Simulation summary

r2SCAN+SOC run on V11Mo in Immm finished: calculated band-gap energy = 0.00 eV